Calculated properties

| formula | symmetry | theory | result |
|---|---|---|---|
| η-manganese(II) nitride | - | DFT (r2SCAN) | shear modulus 93 GPa; Young's modulus 229 GPa |
| FeTi63 | Fmm2, No. 42 | DFT-PBEsol | magnetic moment 0.00 μB per atom |